Formula, Space group, System, Method, Result
Ti3Ni4As4, Immm, (110)-oriented surface, r²SCAN, work function 3.8 eV
Na3Ni2SbO6, C2/m, -, r2SCAN+U, bulk modulus 119 GPa